DFT results

compound; space group; case; method; remark; result
the gas-phase reaction Si(GeH3)(NMe2)3 → Si(NMe2)3 + GeH3; -; -; ωB97M(2)//PBE0-D3(BJ); -; bond dissociation enthalpy at 298 K 316.5 kJ/mol
net reaction IrCl(CO)3(g) + 2Al(CH3)3(g) = IrAl(s) + Al(CH3)2Cl(g) + 3CO(g) + 4CH3(g); -; -; CCSD(T) with measured sublimation enthalpies and rev-vdW-DF2's formation energy of the solid; -; reaction enthalpy at 298 K 4.98 eV
SiI2 on MnP-type RhSi(011), Si-terminated, in the b < a < c axis setting; -; -; optB88-vdW//rev-vdW-DF2; "the same calculation in rev-vdW-DF2 missed its lab check; some starts fell apart, so it may be short-lived"; "adsorption energy (negative if bound) -2.98 eV; formation energy (against HI(g), SiH4(g) and H2(g)) -3.10 eV"
ferroelectric o-phase (Pca21) Hf0.5Zr0.5O2 (001) layer between two grounded W (110) contacts; -; 8 cation planes thick, ordered alloy, bcc W strained to fit the film, abrupt single-domain model, polarization counted from cubic fluorite, with La in place of all the outermost cations and 1/2 O removed for each outermost cation at its top interface, polarized away from the top interface; r2SCAN+rVV10; not checked against measurements; out-of-plane polarization in the film's middle as a share of the bulk's 97 %
diamond cubic Si; Fd-3m, No. 227; In at a substitutional site neighboring Se at a substitutional site, charge +1, atom: Si with 3 Si at 2.34 to 2.36 Å and 1 Se at 2.45 Å, 2.5 Å from the defect; PBEsol ΔSCF on r2SCAN geometries; "such values missed their lab check; one k-point can split like atoms by about 0.3 eV; the frozen core may make Si's shifts 10 to 20% too large; less sure, as charge may have moved towards the hole"; core-level Si 2p binding-energy shift (relative to the perfect crystal) 1.03 eV
clean amorphous InGaZnO4 surface; -; "C atom (bonded to 2 H, C and Al; C-C 1.54 Å, C-Al 1.95 Å) of intact adsorbed AlEt3, coverage 0.86 per nm²"; PBEsol ΔSCF on r2SCAN+rVV10 geometries; "not checked against measurements; one small patch, and a learned potential made the glass; at best metastable, as a reacted form is lower"; core-level C 1s binding-energy shift (relative to C bonded to 2 H, C and Al in gaseous AlEt3) -0.55 eV
gas-phase dissociative electron attachment e⁻ + AsH2(OSiMe3) → AsH(OSiMe3)⁻ + H; -; -; ωB97M-V//ωB97X-D3(BJ); not checked against measurements; thermochemical threshold energy at 0 K 1.75 eV
the Σ5 (430)/(100)[001] asymmetric tilt grain boundary in bcc Ta; -; -; DFT (r2SCAN); -; shortest Ta-Ta distance 2.64 Å
bcc-W asymmetric 52.2° Σ75 (3 -4 0)/(2 -11 10) grain boundary with O impurities; -; lowest arrangement found, 2.66 solute atoms per nm²; PBEsol + Landauer transport; "the same calculation in r2SCAN missed its lab check on pure metals' clean boundaries; the solute changed the boundary's structure; a lower structure may exist"; "specific resistance added to the clean boundary's 0.1 fΩ m²; specific resistance 1.58 fΩ m²; mean electron reflection probability (incident from the (3 -4 0) grain) 58.2 %; mean electron reflection probability (incident from the (2 -11 10) grain) 58.8 %; Landauer conductance per area 0.3704 ×10¹⁵ S/m²"
gas-phase reaction TaH3 → TaH2 + H; -; -; a collision-limit estimate on CCSD(T)//PBE0-D3(BJ); "not checked against measurements; spin-orbit coupling is treated only roughly; the program warned about an electronic state"; "log10 of an upper bound on the high-pressure rate constant in s⁻¹ (200 °C) -18.4; log10 of an upper bound on the high-pressure rate constant in s⁻¹ (300 °C) -12.3; log10 of an upper bound on the high-pressure rate constant in s⁻¹ (400 °C) -8.1"
bulk InP (F-43m) in which C substitutes for 6.25% of the In (N_C = 1.2×10²¹ cm⁻³); -; periodic array of neutral dopants, at the undoped r2SCAN+rVV10 lattice, site symmetry 3m, no spin-orbit coupling; HSE06 on r2SCAN geometries; "not checked against measurements; another form is close in energy, and other methods may prefer it"; "shift on doping of the lowest level into which the conduction band edge splits (minority spin) -0.369 eV; spectral weight of the lowest level into which the conduction band edge splits (minority spin) 61 %; shift on doping of the second-lowest level into which the conduction band edge splits (minority spin) 0.121 eV; spectral weight of the second-lowest level into which the conduction band edge splits (minority spin) 13 %; shift on doping of the third-lowest level into which the conduction band edge splits (minority spin) 1.315 eV; spectral weight of the third-lowest level into which the conduction band edge splits (minority spin) 11 %"
monoclinic HfO2; -; Ni dopant on a Hf site, charge -2, spin 1, about C1 symmetry, nucleus: O with 2 Hf at 1.99 to 2.01 Å and 1 Ni at 2.05 Å, 2.05 Å from the atom with the most spin; r2SCAN on HSE06 geometries; -; net spin on the atom (in its Voronoi cell) 0.066 electrons
the gas-phase reaction Sc(OiPr)3 + NH3 → Sc(NH2)(OiPr)2 + iPrOH; -; -; ωB97M(2)//PBE0-D3(BJ); "not checked against measurements; the saddle lies below the separated products; the reactants first form a complex; the barrier from the reactants' complex may be much higher"; activation enthalpy at 298 K (one step, from separated reactants) -29.4 kJ/mol
wurtzite Al0.67Sc0.33N(0001) thin-film capacitor with its top and bottom Pt(111) electrodes shorted together; -; 8 cation planes thick, ordered alloy with zigzag chains of the rarer cation, fcc Pt strained to fit the film, single domain, with 1 N added for each outermost cation at its top interface, polarized away from the top interface; LDA on r2SCAN+rVV10 geometries; "not checked against measurements; an interface reacted"; out-of-plane electric field in the film (negative if it opposes the polarization) -0.7 MV/cm
Ni12SrB6; R-3m, No. 166; r2SCAN structure; LAK + Boltzmann transport with a constant mean free path; the same calculation in r2SCAN missed its lab check; "ordinary weak-field Hall coefficient at 295 K (negative if electron-like) (field along a) -1.36 ×10⁻¹⁰ m³/C; ordinary weak-field Hall coefficient at 295 K (negative if electron-like) (field along c) -0.435 ×10⁻¹⁰ m³/C; ordinary weak-field Hall coefficient at 295 K (negative if electron-like) (averaged over directions) -1.05 ×10⁻¹⁰ m³/C"
amorphous In2O3; -; "O atom (bonded to 3 In; 3.05 Å from the defect) at an O vacancy (charge +2; the missing O was bonded to 3 In; nearest metals In at 2.5 Å, In at 2.9 Å, In at 3.2 Å, In at 3.6 Å and In at 3.8 Å)"; HSE06 on r2SCAN geometries; "such values missed their lab check; a learned potential made the glass; includes a lasting rearrangement of the glass"; quadrupole coupling C_Q of ¹⁷O 3.87 MHz